Calculated properties

DFT-r2SCAN run on amorphous phase of InGaZnO4 (3 K/ps quench), O atom (bonded to 1 In and 2 Zn at 1.87 to 2.07 Å), quenched structure 1, no defects (remark: such values missed their lab check; a learned potential made the glass) finished: ¹⁷O quadrupolar coupling constant C_Q = 3.48 MHz, EFG tensor asymmetry = 0.45